S on O's site near the interface of amorphous HfO2 on monolayer WS2, 0.7 Å into the amorphous HfO2 from interface 1, at a site bonded to 2 Hf by r²SCAN+rVV10 (remark: one site in one model; a metastable level in HSE06; the same calculation in HSE06 missed its lab check) → (+1/0) charge transition level above the VBM of monolayer WS2 0.20 eV